First-principles data

CoFeO2(OH)2 (Pm) | r²SCAN+rVV10 | ΔE_f -1.36 eV atom⁻¹
tetragonal BaZn₂SnSb (P4/nmm, no. 129) | DFT-r2SCAN | bulk modulus K 49 GPa